DFT results

Within r2SCAN+rVV10, a nanosheet of monoclinic Ge2SbS3 in P2_1/m, #11 (2 layers) is found to have a density of electronic states g(E) within roughly 0.2 eV on either side of the Fermi level of 0.153 states/eV per atom.
Within MS-B86bl, orthorhombic MgZr3(001) in Pmmn, #59 (11.0 Å film) is found to have a density of electronic states g(E) within roughly 0.2 eV on either side of the Fermi level of 0.970 states/eV per atom.
hexagonal Sc2NS(11-20) in P6_3/mmc, #194 (5.0 Å film) was studied in DFT-PBEsol, where its density of electronic states g(E) within roughly 0.2 eV on either side of the Fermi level equals 0.814 states/eV per atom.
tetragonal Ti2NbCN2(100) in I4mm, #107 (6.1 Å film) was studied in DFT-HSE06, where its density of electronic states g(E) within roughly 0.2 eV on either side of the Fermi level equals 0.394 states/eV per atom.
Within DFT-PBEsol, a nanosheet of monoclinic MnPSe4 in C2/m, #12 (1 layer) is found to have a density of electronic states g(E) within roughly 0.2 eV on either side of the Fermi level of 0.248 states/eV per atom, a spin polarization near E_F of 4.67 % and a maximum local spin moment of 2.586 Bohr magnetons.
The (001) surface of Zr2O in P42/mnm (8.1 Å film) was studied in DFT-r2SCAN, where its density of electronic states g(E) within roughly 0.2 eV on either side of the Fermi level equals 0.835 states/eV per atom.
hexagonal TaWCN(11-20) in P-6m2, #187 (7.3 Å film) was studied in DFT-PBEsol, where its density of electronic states g(E) within roughly 0.2 eV on either side of the Fermi level equals 0.557 states/eV per atom.
Within HISS, Mg2Ir3Sb in P-3m1 is found to have a density of electronic states g(E) within roughly 0.2 eV on either side of the Fermi level of 0.221 states/eV per atom.
tetragonal Ir4Co5(110) in I4/mmm, #139 (11.0 Å film) was studied in r2SCAN+rVV10, where its density of electronic states g(E) within roughly 0.2 eV on either side of the Fermi level equals 1.091 states/eV per atom, its spin polarization near E_F equals -23.73 % and its maximum local spin moment equals 2.112 Bohr magnetons.
tetragonal La3Co2Si2N3(100) in I4/mmm, #139 (3.8 Å film) was studied in DFT-HSE06 (remark: doubtful), where its density of electronic states g(E) within roughly 0.2 eV on either side of the Fermi level equals 0.229 states/eV per atom.
tetragonal CaScPt2Al(100) in I-4m2, #119 (6.2 Å film) was studied in DFT-PBEsol, where its density of electronic states g(E) within roughly 0.2 eV on either side of the Fermi level equals 0.544 states/eV per atom.
Within MS0, hexagonal Be2Hf(11-20) in P6/mmm, #191 (15.1 Å film) is found to have a density of electronic states g(E) within roughly 0.2 eV on either side of the Fermi level of 0.764 states/eV per atom.
Within DFT-PBEsol, tetragonal W3GeSi5(110) in I4mm, #107 (6.8 Å film) is found to have a density of electronic states g(E) within roughly 0.2 eV on either side of the Fermi level of 0.667 states/eV per atom.
The (110) surface of YSc2Al in P4mm (4.7 Å film) was studied in BEEF-vdW, where its density of electronic states g(E) within roughly 0.2 eV on either side of the Fermi level equals 1.677 states/eV per atom.
Within DFT-r2SCAN, L12 TiPt3 in Pm-3m is found to have a density of electronic states g(E) within roughly 0.2 eV on either side of the Fermi level of 0.353 states/eV per atom and an average electron speed at the Fermi level of 2.838 10⁵ m/s.
Within optB88-vdW, hexagonal Ta4ZnGaC2(11-20) in P-6m2, #187 (7.7 Å film) is found to have a density of electronic states g(E) within roughly 0.2 eV on either side of the Fermi level of 0.539 states/eV per atom.